Calculated properties

* Ca2NiCd3Ga4 in P-4m2, with the lattice vectors of Ca2NiAu3Ga4: hybrid DFT (HSE06) (remark: doubtful) DOS within ~0.2 eV of E_F 0.412 states/eV per atom
* Ag2CoNiAl4 in P4mm: LAK DOS within ~0.2 eV of E_F 0.273 states/eV per atom, spin polarization near E_F 1.10 %, largest atomic spin magnetic moment 0.978 Bohr magnetons
* Cr2B3 in Cmcm, under uniaxial strain of -0.5% in the [010] direction: BEEF-vdW DOS within ~0.2 eV of E_F 0.677 states/eV per atom, E(ε) − E(0) 0.390 meV/atom, uniaxial stress σ (positive in tension) -2.661 GPa
* Al2MoC2 in P-6m2: DFT (r2SCAN) DOS within ~0.2 eV of E_F 0.378 states/eV per atom
* Zr4SnC2Se in P-6m2, -1.5% biaxial strain parallel to (0001): hybrid DFT (HSE06) DOS within ~0.2 eV of E_F 0.304 states/eV per atom, E(ε) − E(0) 7.189 meV/atom, mean biaxial stress (tension positive) -4.479 GPa
* LaCoIr in Imma, P = 10 GPa: DFT (PBEsol) DOS within ~0.2 eV of E_F 0.985 states/eV per atom
* Zr4InSiC2 in P-6m2: MS2 DOS within ~0.2 eV of E_F 0.362 states/eV per atom
* InPd6Te in P4/mmm, under uniaxial strain of +1% in the [110] direction: hybrid DFT (HSE06) DOS within ~0.2 eV of E_F 0.308 states/eV per atom, E(ε) − E(0) 0.610 meV/atom, uniaxial stress σ (positive in tension) 1.260 GPa